First-principles data

Crystal	Symmetry	Case	Theory	Remark	Result
monoclinic zirconia	-	F_O defect, charge 0, spin 1/2, on the O site with 3 Zr at a mean 2.09 Å, about C1 symmetry, nucleus: Zr with 7 O at 2.07 to 2.29 Å, 3.32 Å from the atom with the most spin	DFT-HSE06	hardly checked against measurements for such a metal; much of the isotropic part may be the PAW potential's error; the isotropic part is numerically unsure by about 3 MHz; the orbital term is left out, and may be large; the isotropic part lacks core polarization	A(⁹¹Zr) principal value (smallest in magnitude) 9.04 MHz; ⁹¹Zr hyperfine interaction tensor eigenvalue of second-largest magnitude 13.5 MHz; largest-magnitude principal value of the ⁹¹Zr hyperfine tensor 16.1 MHz
reaction Mo((CH3)3CN)2(N(CH3)2)2* → Mo((CH3)3CN)2(CH3NCH2)(N(CH3)2)* + H* on Mo(110) precovered with 1.1 (CH3)3CN per nm²	-	surface cell area 1.75 nm²	harmonic transition-state theory on optB88-vdW//rev-vdW-DF2	the same calculation in rev-vdW-DF2 missed its lab check on clean surfaces' barriers; an adsorbed state may be short-lived; may be too fast, as any rise to the separated fragments isn't counted	log10(k_f/s⁻¹) at 200 °C 9.5; log10(k_f/s⁻¹) at 300 °C 10.1; log10(k_f/s⁻¹) at 400 °C 10.6
stack of MoS2, MoS2 and WS2 (bottom to top) in AbA BcB CaC stacking	-	stacking order: bottom → top, anions: uppercase, in-plane lattices: strained to match	r2SCAN+rVV10	not checked against measurements	lattice parameter a 3.172 Å; biaxial strain in the MoS2 layer 0.02 %; biaxial strain in the WS2 layer -0.04 %; E_b per interface 21.94 meV/Å²; ΔV (top vacuum − bottom vacuum) -77.5 mV; 2D electric polarization along the upward surface normal -0.686 pC/m
Si0.5Ge0.5(100)-(2×1), with one H on each dimer atom, then modified (H replaced by F: 1.6 per nm²)	-	recoil ejection of SiF from the surface, whole SiF group kicked along the outward surface normal, 3 Si–Ge bonds to the surface, group's Si atom 1.53 Å below the topmost atom, 1.22 nm² cell, 0 K	DFT-r2SCAN	not checked against measurements	energy cost of removing a neutral SiF group with both fragment and surface held rigid 5.87 eV
pristine monoclinic HfO2(-111)	-	one impact of a neutral 50 eV Ar atom, incident along the normal, aimed at a point 0.1 Å from the highest atom, which is O, on a line that passes 0.10 Å from O at the top and 1.82 Å from Hf 0.9 Å below the top, slab at 0 K	PBEsol on r2SCAN geometries	not checked against measurements; one trajectory, not a mean	net energy change of the relaxed slab plus any departed species at rest, relative to the pristine slab and the free projectile 1.24 eV
bare Ru(0001)	-	reaction SiH3(NiPr2) → SiH3* + NiPr2* (dissociative adsorption), 1.01 nm² cell	RPBE//r2SCAN+rVV10	r2SCAN+rVV10 missed its lab check on barriers; a barrierless path may exist; a higher saddle may lie on the way; a lower path may exist; other bonds change too	barrier height with respect to the start of the path 1.03 eV; transition state energy with respect to the isolated reactants -0.15 eV; barrier for the reverse reaction 0.38 eV
isolated slab with 12 metal-atom layers built from bulk ferroelectric Pca21 Hf0.5Zr0.5O2 in the (001) orientation	-	P ∥ c, alternating Hf/Zr planes, 2 H2O(ads) per face and 1 H⁺ moved (P+ face → P− face) per 26 Å²	r2SCAN+rVV10	not checked against measurements	mean metal–ligand bond distance ⟨d⟩ in metal layer 1 numbered from the positive polar face 2.137 Å; mean metal–ligand bond distance ⟨d⟩ in metal layer 2 numbered from the positive polar face 2.141 Å; mean metal–ligand bond distance ⟨d⟩ in metal layer 3 numbered from the positive polar face 2.140 Å; mean metal–ligand bond distance ⟨d⟩ in metal layer 4 numbered from the positive polar face 2.140 Å; mean metal–ligand bond distance ⟨d⟩ in metal layer 5 numbered from the positive polar face 2.140 Å; mean metal–ligand bond distance ⟨d⟩ in metal layer 6 numbered from the positive polar face 2.140 Å
gas-phase dissociative electron attachment e⁻ + Ni(CO)3(SMe2) → Ni(CO)2(SMe2)⁻ + CO	-	-	PBE0-D3(BJ)//ωB97X-D3(BJ)	not checked against measurements; the double hybrid and the other functionals disagree	reaction threshold energy from thermochemistry at 0 K 0.81 eV
Pt-Al compound Pt2Al3	P-3m1	off-center O on Pt's site	RPBE + defect scattering theory	not checked against measurements	Tr(Δρ_0)/(3c) (c → 0) 25.7 μΩ cm per at.%
tantalum phosphide	I41md	free-standing 0.65 nm diameter [110] nanowire, 10 atoms per unit cell, composition Ta5P5, T = 300 K, transport along the wire axis	PBEsol on rescaled r2SCAN geometries	not checked against measurements; partly reconstructed from the ideal cut	ballistic conductance G with a rigid -0.2 eV shift of the Fermi level 3.94 G₀; ballistic conductance G with a rigid -0.1 eV shift of the Fermi level 3.96 G₀; ballistic conductance G with a rigid +0.1 eV shift of the Fermi level 2.96 G₀; ballistic conductance G with a rigid +0.2 eV shift of the Fermi level 2.30 G₀
amorphous InGaZnO4	-	O atom (bonded to 1 Ga and 2 Zn; to 1 In, 1 Ga and 2 Zn without the defect; 3.34 Å from the defect) at an O vacancy holding one H (charge +1; as H on metal; the missing O was bonded to 2 Ga and 1 Zn; nearest metals Zn at 2.2 Å, Ga at 2.2 Å, Ga at 2.4 Å, Zn at 2.8 Å and Ga at 3.2 Å)	DFT-r2SCAN	not checked against measurements; a learned potential made the glass; without the cell's charged background, about 0.2 eV higher per unit of positive charge; with the core hole its sign may differ	initial-state ΔBE(O 1s) vs. the O mean in the defect-free film 0.04 eV; change in the atom's initial-state O 1s binding energy on introducing the defect -0.30 eV
a-In-Ga-O (cation ratio In:Ga = 3:1)	-	O atom (neighbours In at 2.12 Å (which has 5 O), In at 2.15 Å (6 O), In at 2.31 Å (5 O), In at 2.33 Å (5 O); 2.76 Å from the defect) at an O vacancy holding one H (charge +1; as H on metal; the missing O was bonded to 3 In and 1 Ga; nearest metals In at 2.0 Å, In at 2.2 Å, In at 2.3 Å, Ga at 2.9 Å and In at 3.7 Å)	HSE06 ΔSCF on r2SCAN geometries	not checked against measurements; a learned potential made the glass; without the cell's charged background, about 0.2 eV higher per unit of positive charge	XPS chemical shift ΔE_b of the O 1s level relative to its mean in the defect-free film -0.11 eV